Simulation summary

According to r2SCAN, orthorhombic TiTa$_3$Si$_2$ (space group F222) has a calculated band gap of 0.00 eV.